Calculated properties

With r2SCAN meta-GGA, we obtain for Pt4SrBa (F-43m, #216) a CIELAB lightness L* of 84, a colour parameter a* of -7, a CIE b* of 17 and a chroma C* of 18. With r2SCAN meta-GGA, we obtain for Ag5MgSb (P4/mmm, #123) a CIELAB lightness L* of 89, a colour parameter a* of 0.00, a CIE b* of 5 and a chroma C* of 5. With r2SCAN meta-GGA, we obtain for Sn2CuPtLa (P21/m, #11) a CIELAB lightness L* of 75, a colour parameter a* of 1, a CIE b* of 4 and a chroma C* of 4. With r2SCAN meta-GGA, we obtain for InRhSb (F-43m, #216) a CIELAB lightness L* of 76, a colour parameter a* of 0.00, a CIE b* of -4 and a chroma C* of 4. Calculations on Cr2USi2 (I4/mmm, #139) with r2SCAN meta-GGA yield a CIELAB lightness L* of 76, a colour parameter a* of 0.00, a CIE b* of 3 and a chroma C* of 3. With r2SCAN meta-GGA, we obtain for Rh6Zn5B (Immm) a CIELAB lightness L* of 76, a colour parameter a* of -2, a CIE b* of 1 and a chroma C* of 2. Calculations on Pd5SrGe3 (Cmcm, #63) with r2SCAN meta-GGA yield a CIELAB lightness L* of 79, a colour parameter a* of -1, a CIE b* of 4 and a chroma C* of 4. With r2SCAN meta-GGA, we obtain for Bi2GaInAu4 (P2/m, #10) a CIELAB lightness L* of 89, a colour parameter a* of 4, a CIE b* of 1 and a chroma C* of 4. Calculations on Heusler ZnNi2Ge with r2SCAN meta-GGA yield a CIELAB lightness L* of 71, a colour parameter a* of -5, a CIE b* of -6 and a chroma C* of 8. With r2SCAN+rVV10, we obtain for Pt2PTe2 (P63/mmc) a CIELAB lightness L* of 81, a colour parameter a* of 0.00, a CIE b* of 3 and a chroma C* of 3. With r2SCAN meta-GGA, we obtain for Pd3Sb (Pmmn, #59) a CIELAB lightness L* of 78, a colour parameter a* of 0.00, a CIE b* of 7 and a chroma C* of 7. With r2SCAN meta-GGA, we obtain for Y4Ga2C (I4/mmm) a CIELAB lightness L* of 76, a colour parameter a* of 3, a CIE b* of 2 and a chroma C* of 4. Calculations on Pd5Si (Cm, #8) with r2SCAN meta-GGA yield a CIELAB lightness L* of 80, a colour parameter a* of 1, a CIE b* of 5 and a chroma C* of 5. Calculations on Ga5Cu3La2 (P-4m2, #115) with r2SCAN meta-GGA yield a CIELAB lightness L* of 83, a colour parameter a* of -1, a CIE b* of 4 and a chroma C* of 4. Calculations on Rh8SbTe2 (Immm) with r2SCAN meta-GGA yield a CIELAB lightness L* of 84, a colour parameter a* of 0.00, a CIE b* of 3 and a chroma C* of 4. Calculations on Cu2GdGe2 (I4/mmm, #139) with r2SCAN meta-GGA yield a CIELAB lightness L* of 76, a colour parameter a* of 1, a CIE b* of 2 and a chroma C* of 2.